Simulation summary

Mg₅CaS₆ (C2/m) / r²SCAN / Δa/a (%) per 1% ΔV/V: 0.33 / axial strain ε_b (%) at a volume strain of 1%: 0.34 / percent change in lattice parameter c per 1% change in volume: 0.33
ordered Ba₀.₅Sr₀.₅O (R3̄m) / r²SCAN / Δa/a (%) per 1% ΔV/V: 0.35 / percent change in lattice parameter c per 1% change in volume: 0.31
Ta₂MnZn₂O₈ (C2/c) / r²SCAN+U / Δa/a (%) per 1% ΔV/V: 0.49 / axial strain ε_b (%) at a volume strain of 1%: 0.18 / percent change in lattice parameter c per 1% change in volume: 0.33
InGdO₃ (P6₃cm) / r²SCAN / Δa/a (%) per 1% ΔV/V: 0.37 / percent change in lattice parameter c per 1% change in volume: 0.26
Au₂Nb (P6/mmm) / r²SCAN / Δa/a (%) per 1% ΔV/V: 0.34 / percent change in lattice parameter c per 1% change in volume: 0.33
Ti₅CaO₁₁ (Pnma) / r²SCAN / Δa/a (%) per 1% ΔV/V: 0.31 / axial strain ε_b (%) at a volume strain of 1%: 0.39 / percent change in lattice parameter c per 1% change in volume: 0.30
NbRbB₂O₆ (Pmn2₁) / r²SCAN / Δa/a (%) per 1% ΔV/V: 0.20 / axial strain ε_b (%) at a volume strain of 1%: 0.28 / percent change in lattice parameter c per 1% change in volume: 0.53
K3MnCrO8 (R3m) / r²SCAN / Δa/a (%) per 1% ΔV/V: 0.37 / percent change in lattice parameter c per 1% change in volume: 0.25
La2OSeF2 (R-3m) / r²SCAN / Δa/a (%) per 1% ΔV/V: 0.31 / percent change in lattice parameter c per 1% change in volume: 0.39
Au₂Ba₅O₈ (I4/mmm) / r²SCAN / Δa/a (%) per 1% ΔV/V: 0.31 / percent change in lattice parameter c per 1% change in volume: 0.38
PdCaF₆ (R3̄) / r²SCAN / Δa/a (%) per 1% ΔV/V: 0.52 / percent change in lattice parameter c per 1% change in volume: -0.04
orthorhombic BeSiN2 (Pna21) / r²SCAN / Δa/a (%) per 1% ΔV/V: 0.31 / axial strain ε_b (%) at a volume strain of 1%: 0.35 / percent change in lattice parameter c per 1% change in volume: 0.33
YAsS (Pnma) / r²SCAN / Δa/a (%) per 1% ΔV/V: 0.37 / axial strain ε_b (%) at a volume strain of 1%: 0.29 / percent change in lattice parameter c per 1% change in volume: 0.34
NdHO (P4/nmm) / r²SCAN / Δa/a (%) per 1% ΔV/V: 0.32 / percent change in lattice parameter c per 1% change in volume: 0.37
beta-CaB₄O₇ / r²SCAN / Δa/a (%) per 1% ΔV/V: 0.39 / axial strain ε_b (%) at a volume strain of 1%: 0.32 / percent change in lattice parameter c per 1% change in volume: 0.29
ordered Mg₀.₅Hg₀.₅Te (P3m1) / r²SCAN+rVV10 / Δa/a (%) per 1% ΔV/V: 0.34 / percent change in lattice parameter c per 1% change in volume: 0.33
La5Ge3 (P63/mcm) / r²SCAN / Δa/a (%) per 1% ΔV/V: 0.23 / percent change in lattice parameter c per 1% change in volume: 0.55
MnSbSe2Br (Pnma) / r²SCAN+rVV10 / Δa/a (%) per 1% ΔV/V: 0.37 / axial strain ε_b (%) at a volume strain of 1%: 0.16 / percent change in lattice parameter c per 1% change in volume: 0.47
PbFCl-type PrOCl (P4/nmm) / r²SCAN / Δa/a (%) per 1% ΔV/V: 0.26 / percent change in lattice parameter c per 1% change in volume: 0.48
CrVO4-type InPO₄ / r²SCAN / Δa/a (%) per 1% ΔV/V: 0.10 / axial strain ε_b (%) at a volume strain of 1%: 0.53 / percent change in lattice parameter c per 1% change in volume: 0.37
calcio-olivine (Ca₂SiO₄) / r²SCAN / Δa/a (%) per 1% ΔV/V: 0.47 / axial strain ε_b (%) at a volume strain of 1%: 0.30 / percent change in lattice parameter c per 1% change in volume: 0.23
NdTeO₃Br (P4/nmm) / r²SCAN+rVV10 / Δa/a (%) per 1% ΔV/V: 0.09 / percent change in lattice parameter c per 1% change in volume: 0.82
Ti₂CoSe₄ (C2/m) / r²SCAN / Δa/a (%) per 1% ΔV/V: 0.38 / axial strain ε_b (%) at a volume strain of 1%: 0.29 / percent change in lattice parameter c per 1% change in volume: 0.36
YLa₃O₆ (R3̄) / r²SCAN / Δa/a (%) per 1% ΔV/V: 0.29 / percent change in lattice parameter c per 1% change in volume: 0.42
Ti2Cu3 (P4/nmm) / r²SCAN / Δa/a (%) per 1% ΔV/V: 0.34 / percent change in lattice parameter c per 1% change in volume: 0.33
MnSeO₄ (Pnma) / r²SCAN+U / Δa/a (%) per 1% ΔV/V: 0.07 / axial strain ε_b (%) at a volume strain of 1%: 0.46 / percent change in lattice parameter c per 1% change in volume: 0.47
NiNbP (Pnma) / r²SCAN / Δa/a (%) per 1% ΔV/V: 0.34 / axial strain ε_b (%) at a volume strain of 1%: 0.29 / percent change in lattice parameter c per 1% change in volume: 0.38
Ga₄Co₅Mn (P4/mmm) / r²SCAN / Δa/a (%) per 1% ΔV/V: 0.37 / percent change in lattice parameter c per 1% change in volume: 0.26
Ti₂AlO₅ (Cmcm) / r²SCAN+U / Δa/a (%) per 1% ΔV/V: 0.23 / axial strain ε_b (%) at a volume strain of 1%: 0.31 / percent change in lattice parameter c per 1% change in volume: 0.47
Cs2NaAl3F12 (R-3m) / r²SCAN / Δa/a (%) per 1% ΔV/V: 0.22 / percent change in lattice parameter c per 1% change in volume: 0.56
2H β-GaSe / r²SCAN+rVV10 / Δa/a (%) per 1% ΔV/V: 0.16 / percent change in lattice parameter c per 1% change in volume: 0.69
AlTi₂N (R3m) / r²SCAN / Δa/a (%) per 1% ΔV/V: 0.33 / percent change in lattice parameter c per 1% change in volume: 0.33